Computed values

Compound & Symmetry & Method & Remark & Result \\
\hline
K$_2$Sr$_3$Mn$_2$(P$_2$O$_7$)$_3$ & P2$_1$, No. 4 & r2SCAN+U & - & average Bader volume of K 20.9 Å^3; average Bader volume of Sr 16.8 Å^3; average Bader volume of Mn 11.8 Å^3; average Bader volume of P 2.8 Å^3; average Bader volume of O 16.3 Å^3 \\
AgCrTiS$_4$ & Cm, No. 8 & DFT (r2SCAN) & - & Pugh's ratio B/G 2.79; longitudinal elastic wave velocity (v$_l$) 4.59 km/s; S-wave velocity V$_S$ 2.26 km/s; Debye velocity 2.54 km/s; Debye temperature 284 K; minimum phonon thermal conductivity 0.71 W m-1 K-1 \\
MnPS3 & P21/c & r2SCAN shifted to the HSE06 gap & - & photon energy at which the direct absorption coefficient reaches 1 μm⁻¹ 3.45 eV; computed offset of the absorption onset above the band gap 0.28 eV; photon energy at which the direct absorption coefficient reaches 10 μm⁻¹ 3.73 eV; absorption coefficient at 589 nm from direct transitions 0.00 per μm; photovoltaic efficiency limit of a 0.5 μm film from direct optical transitions 1.4 % \\
Ti$_2$Fe$_3$Ga & P6$_3$/mmc, No. 194 & DFT (r2SCAN) & - & C11 306 GPa; C12 84.5 GPa; C13 56.6 GPa; C33 270 GPa; C44 55.5 GPa \\
C$_5$H$_5$CoN$_2$S$_2$ & P2$_1$/c, No. 14 & hybrid DFT (HSE06) & - & computed E$_g$ (direct) 2.97 eV; computed band gap with SOC 2.86 eV \\
CaLaMg & I4mm, No. 107 & DFT (r2SCAN) & - & computed band-gap energy 0.00 eV \\
Lu$_2$O$_2$Se & P$\bar{3}$m1, No. 164 & r2SCAN shifted to the HSE06 gap & - & n(E ⊥ c) at 589 nm 2.35; refractive index at 589 nm for light polarized along c 2.39 \\
Sc$_5$Mg$_2$Ir$_2$Pd & P4/mbm, No. 127 & DFT (r2SCAN) & - & distance between the nearest scandium and iridium atoms 2.61 Å; distance between the nearest scandium and palladium atoms 2.87 Å; distance between the nearest magnesium and iridium atoms 2.96 Å \\
Ba$_2$PdCu$_3$ & Fmmm, No. 69 & DFT (r2SCAN) & - & ratio of absorption cross-section to particle volume for a small sphere suspended in water at wavelengths of 400 to 700 nm 20 μm²/μm³; ratio of absorption cross-section to particle volume for a small sphere suspended in water at wavelengths of 700 to 1350 nm 7.8 μm²/μm³ \\
tetragonal Er1 Ni4 P2 & P4₂/mnm, No. 136 & DFT (r2SCAN) & 4f levels left out & computed band-gap energy 0.00 eV \\
Zr$_3$PdCu$_2$Al$_3$ & P$\bar{6}$2m, No. 189 & DFT (r2SCAN) & - & occupation n_3p per Al atom 2.5; centre of gravity of the occupied Al 3p states with respect to the Fermi energy -2.79 eV \\
Sc$_2$FeRh$_9$ & P4/mmm, No. 123 & DFT (r2SCAN) & - & saturation magnetization 0.29 T; spin polarisation P(E$_F$) -19 % \\
C18H14N2O3S & P-1 & r2SCAN+rVV10 & - & m*$_{DOS}$ (electrons) 6.3 m_0; effective density of states for electrons at T = 300 K 4e+20 cm⁻³; energy separation between the two lowest conduction bands 0.15 eV; effective hole mass 14 m_0; m$_h$* (DOS) 9.5 m_0; hole effective density of states (Nv) at 300 K 7.3e+20 cm⁻³ \\
Ca2ZnAl & Fm-3m & DFT (r2SCAN) & - & B$_0$ 38 GPa \\
La$_2$NiAs$_2$ & P6$_3$/mmc, No. 194 & DFT (r2SCAN) & - & average Bader volume of La 22.2 Å^3; average Bader volume of Ni 16.5 Å^3; average Bader volume of As 29.7 Å^3 \\
Hf2Zr3Cu3 & Immm & DFT (r2SCAN) & - & mean net atomic charge of Hf from Bader analysis 0.17 e; mean net atomic charge of Zr from Bader analysis 1.18 e; mean net atomic charge of Cu from Bader analysis -1.29 e \\